First-principles data

tantalum monoarsenide [I4_1md]
functional: PET-OMat-S (machine-learned potential)
elastic modulus C44: 98.68 GPa